Computed values

crystal	system	method	remark	300 K emission peak width (FWHM) for capture of a CBM electron by the +1 charge state [eV]
titanite-type CaAlSiO₄F	Co_Al	r2SCAN with HSE06 band edges	further charges may be stable	0.67